DFT results

Formula & Space group & Case & Method & Remark & Result \\
\hline
aqueous cleavage of the B-N bond of B(NH2)(OH)-NHB(NH2)2 (a cluster model of boron nitride) by HF2⁻ & - & with 3 extra explicit water molecules and 1 M etchant, via an associative route & r2SCAN-D4/SMD//B3LYP-D4 & this method missed its lab check & ΔG(separated reactants → reactant complex) at 25 °C 12.8 kJ mol⁻¹; free energy of the B–F bond-forming transition state TS1 relative to the isolated reactants at 25 °C 43.7 kJ mol⁻¹; ΔG(INT1, adduct) at 25 °C relative to separated reactants -4.4 kJ mol⁻¹; G(TS2) − G(separated reactants) for H transfer at 25 °C 32.9 kJ mol⁻¹; ΔG(IM2) relative to isolated reactants (adduct, T = 25 °C) 35.3 kJ mol⁻¹; Gibbs energy ΔG at 25 °C of the third intermediate (an adduct) referenced to infinitely separated reactants 19.3 kJ mol⁻¹ \\
a 2-atom Co cluster on 4H-SiC(0001), with one H on each top Si atom & - & lowest form found, including any reaction with the surface & HSE06+D3(BJ)//r2SCAN+rVV10 & the same calculation in r2SCAN+rVV10 missed its lab check; it reacts with the surface, and a lower structure may well be missing & energy per atom to break the cluster up completely into isolated adatoms on the surface 0.22 eV; binding energy per atom relative to free atoms (positive = bound) 1.80 eV \\
the gas-phase ion-pair formation e⁻ + NiF → Ni⁺ + F⁻ + e⁻ & - & - & PBE0-D3(BJ)//ωB97X-D3(BJ) & not checked against measurements & E_th (thermochemical, 0 K) 8.75 eV \\
zinc-blende SiGe & F-43m & Cd on Si's site, an ordered alloy, net spin 2 μB at charge 0 and 1 μB at charge -1 & DFT-r2SCAN & the spin is unsure; less sure for a partly filled level; such energies were too low in their lab check & vertical photoluminescence energy for electron capture at charge 0 0.52 eV; vertical photoionization energy for electron emission from charge state -1 0.59 eV; vertical luminescence energy for valence-band hole capture, initial defect charge -1 0.18 eV; vertical valence-band-to-defect transition energy, initial charge 0 0.26 eV \\
unsupported 8-cation-layer (011) slab cleaved from ferroelectric o-ZrO2 (Pca21) & - & P along c, adsorption of 1 NH2⁻ on the P+ surface and 1 H⁺ on the P− surface per 38 Å² & HSE06 on r2SCAN+rVV10 geometries & not checked against measurements & surface energy per unit area (mean of both faces, relative to the crystal and free NH3 at 0 K) 1.2 J m⁻²; energy measured from the monoclinic (P21/c) bulk and a reservoir of free NH3 at 0 K 413.9 meV per cation; parent bulk phase energy with the monoclinic (P21/c) bulk set to zero 62.7 meV per cation \\
amorphous InGaZnO4 with 6.9 OH per nm² & - & reaction [C4H9S]* + HfCl4 → Cl* + [C4H9S]HfCl3 at a full inhibitor layer of butanethiol (bound by BuSH + OH* → C4H9S* + H2O; 5.2 per nm²), 1.16 nm² cell, gas at 10 Pa & transition-state theory on rev-vdW-DF2//r2SCAN+rVV10 & not checked against measurements; from a constrained structure, not a true saddle; in the adsorbed product the ligand only bridges to the surface; one patch of a glass that a learned potential made; the slab has a lower form; with estimated vibrations & lg(k_rev/s⁻¹), T = 250 °C 5.2 \\
electron-induced heterolytic cleavage of gas-phase RuF into the Ru cation and the F anion & - & - & r2SCAN-D4//ωB97X-D3(BJ) & not checked against measurements; an atom's spin-orbit lowering may be too small & E_th (thermochemical, 0 K) 8.61 eV \\
Si2Ti & Fddd & substrate-free layer, 0.21 nm thick, parallel to the (001) plane, 1-atomic-layer slab, current parallel to [1-10] at 300 K, shortest axis a, longest axis c & DFT-r2SCAN & not checked against measurements; magnetic here, unlike the bulk, perhaps spuriously & ballistic conductance divided by width (G_b/W) 2.51 G₀/nm; Sharvin conductance per unit area 0.911 ×10¹⁵ S/m²; ballistic conductance per unit area relative to bulk 1.46; conductivity normalised by its bulk value at the same constant τ 1.53; ratio of majority-spin to total ballistic conductance 23 % \\
the gas-phase dissociation ZnH(SH) → ZnH + SH & - & - & CCSD(T)//ωB97X-D3(BJ) & not checked against measurements & bond strength (BDE, 0 K) 3.75 eV \\
α-Al2O3 & - & Cu at an interstitial site, charge +1, atom: Al with 6 O at 1.85 to 2.00 Å and 1 Cu at 2.18 Å, 2.2 Å from the defect & r2SCAN ΔSCF & such values missed their lab check, which had only other elements & Al 2p XPS chemical shift relative to the defect-free host 0.45 eV; Al 2p BE shift due to initial-state effects, relative to the perfect lattice 0.64 eV; ΔE_B(Al 2p) due to final-state effects (vs. the pristine host) -0.19 eV \\
OH-terminated amorphous TiO2 (4.1 OH nm⁻²) & - & reaction O-H* + MoCl5 → O-MoCl4* + HCl at a full inhibitor layer of trimethoxy(propyl)silane (bound by Si(nPr)(OMe)3 + H* → SiC5H13O2* + CH4O; 2.0 per nm²), less one molecule per cell,, surface cell area 1.46 nm² & r2SCAN+rVV10 & one patch of a glass that a learned potential made & transition-state H–Cl distance (reacting atoms) 1.50 angstrom; transition-state Mo–O distance (reacting atoms) 1.90 angstrom; transition-state O–H distance (reacting atoms) 1.27 angstrom; transition-state Mo–Cl distance (reacting atoms) 2.68 angstrom \\
hcp Ti(0001) / Al-terminated θ-CuAl2(110) junction & - & bottom → top, 3:1 surface cells, ε_max = 3%, close-packed rows ∥ & r2SCAN + Landauer transport & this method missed its lab check on sharp joins of pure metals; an idealized interface; may not be converged & spin-up specific resistance 18.2 fΩ m²; specific resistance, ↓ spin channel only 14.2 fΩ m² \\
pseudomorphic W on the bare Ti-face of TiN(111) & - & - & rev-vdW-DF2 & the same calculation in r2SCAN+rVV10 missed its lab check on wetting; the slab's magnetism may be an artefact & energy change per atom on transferring metal from its unstrained bulk to monolayer 1 (negative when it wets) 0.78 eV; ΔE per atom for adding monolayer 2 from unstrained bulk metal 0.12 eV; ΔE per atom for adding monolayer 3 from unstrained bulk metal 0.45 eV; excess surface energy of the monolayer-covered substrate over the bare substrate, bulk-metal reference 1.61 J m⁻²; per-atom atomization energy of the first adsorbed monolayer, to free atoms and the bare substrate 7.96 eV \\
clean (110) surface of molybdenum & - & reaction HBpin → C6H12BO2* + H* (by C-H scission; HBpin = pinacolborane), 1.12 nm² surface unit cell, gas-phase pressure of 10 Pa & transition-state theory on r2SCAN+rVV10 & this method missed its lab check on sticking probabilities; with estimated vibrations & log10(net TOF / s⁻¹) at 150 °C, without competing reactions 4.3; log10(net TOF / s⁻¹) at 250 °C, without competing reactions 4.3; log10(net TOF / s⁻¹) at 350 °C, without competing reactions 4.3; log10(net TOF / s⁻¹) at 450 °C, without competing reactions 4.2 \\
Pd5ZnP & P4/mmm & - & DFT-PBEsol & not checked against measurements & a-axis Drude plasma energy squared 18.6 eV²; (ħω_p,c)² 25.1 eV² \\
gaseous butanal & - & C atom (bonded to 2 H and 2 C; C-C 1.52 Å), free gas-phase molecule & r2SCAN on r2SCAN+rVV10 geometries & - & C Bader charge (ground state) 0.07 e; Q_Bader of C (final state, incl. core-hole charge) -1.10 e \\